{"compound": "Ge3Si3N8", "space_group": "P-6", "system": "neutral Si-on-N antisite (next to 3 Si), 28-atom cell", "method": "DFT-HSE06", "remark": "doubtful: the k-mesh, or the interpolation on it, may be too coarse", "theoretical widest gap near the Fermi level [eV]": 1.883, "net spin moment of the cell [μB]": 0.000, "largest spin moment on one atom [μB]": 0.000}
{"compound": "costibite (CoSbS)", "system": "point defect Nb_{Sb}, 1 in 8", "method": "SevenNet-0 (machine-learned potential)", "remark": "doubtful: it relaxed to a cell whose proportions differ from the given one's by over 8%", "substitution energy [eV]": -0.08}
{"compound": "In4PAs3", "space_group": "Amm2", "system": "Sn substituting for As (site 2 of 2), 8.33% Sn", "method": "DFT-PBEsol", "remark": "doubtful", "net spin moment of the cell [μB]": 0.002, "largest spin moment on one atom [μB]": 0.000}
{"compound": "alpha-SnSe", "system": "point defect Al_{Sn}, 12.5% Al", "method": "DFT (LDA)", "net spin moment of the cell [μB]": 1, "largest spin moment on one atom [μB]": 0.538}